Calculated properties

WC-type BRu(0001), a half-occupied layer of B termination above Ru by DFT-r2SCAN → specific surface energy 3.94 J/m^2
AsLuO4(100) (I41/amd), O termination above LuAsO2, from the bulk band edges by DFT-r2SCAN → VBM depth below vacuum 8.35 eV
As2Eu3S8(10-11) (R-3c), S termination above As, from the bulk band edges by DFT-HSE06 → EA 3.95 eV
Bi3Ga5O12 (Ia-3d), substitutional lead impurity at the bismuth site by DFT-HSE06 → trap level E_t − E_v (1+/1−) 1.14 eV, trap depth E_c − E_t (1+/1−) 3.27 eV
columbite-type MgV2O6 (Pbcn), (010) surface, ending in 2 O over 2 O, 2 O and MgV2, from the bulk band edges by DFT-HSE06 → VBM depth below vacuum 9.20 eV
GeO6Te2 (P21/c), substitutional nitrogen impurity at the oxygen site, on the 4e position, fractional coordinates 0.29, 0.15, 0.99 by r²SCAN with HSE06 band edges → emission linewidth at 300 K for electron capture by the 0 charge state 0.66 eV
BaO3Sn2(010) (C2/c), 2 Sn termination above 2 O by DFT-r2SCAN → surface LUMO depth below the bulk conduction band minimum 0.32 eV, tensile surface stress τ averaged over in-plane directions 0.1 N/m
Zn4CoO5 (P3m1), (11-20) surface, ending in Zn4CoO5 over Zn4CoO5, pattern: 1 of 2 that end so by r²SCAN+U → sphere-integrated magnetisation of the outermost cobalt atoms 2.38 μB
S2Ta (R3m), layer: kind 1 of 2 by r²SCAN+rVV10 → layer strain upon isolation from the bulk 0.8 %, repeat distance per layer in the bulk 6.00 Å, shortest distance between atoms in adjacent layers 3.49 Å
Ba2SrIn2O6 (I4/mmm), (101) surface, ending in InO over O, from the bulk band edges by DFT-r2SCAN → VBM depth below vacuum 4.42 eV
AgGaSe4Zn2 (I-42m), substitutional nitrogen impurity at the selenium site by DD-RSH-CAM (remark: further charges may be stable) → trap level E_t − E_v (1+/0) 0.29 eV, trap depth E_c − E_t (1+/0) 2.09 eV, trap level E_t − E_v (0/1−) 0.41 eV, trap depth E_c − E_t (0/1−) 1.97 eV
Ag3SeF2 (Immm), (011) surface, ending in half a plane of Ag over F by DFT-r2SCAN → WF 5.47 eV
Cu2Ge (P-62m), neutral Cu vacancy, site 3g at 0.7 0 0.5, Cu-rich by DFT-r2SCAN → formation enthalpy -0.08 eV
BaCo4O12Sr3(01-1) (P1), BaSr termination above 2 O, from the bulk band edges by r²SCAN+U → EA 2.68 eV
bixbyite In2O3 (Ia-3), interstitial H, in the growth that favours it most by r²SCAN with HSE06 band edges → E_f(q = +1, E_F = E_VBM) -1.80 eV, E_f(q = 0, E_F = E_VBM) 0.77 eV
stibnite S3Sb2, substitutional oxygen impurity at the sulfur site, Wyck. 4c, x/a = 0.2, y/b = 0.25, z/c = 0.31 by r²SCAN+rVV10 with HSE06 band edges (remark: further charges may be stable) → trap level E_t − E_v (4+/0) 0.23 eV, trap depth E_c − E_t (4+/0) 1.60 eV, trap level E_t − E_v (0/2−) 1.59 eV, trap depth E_c − E_t (0/2−) 0.24 eV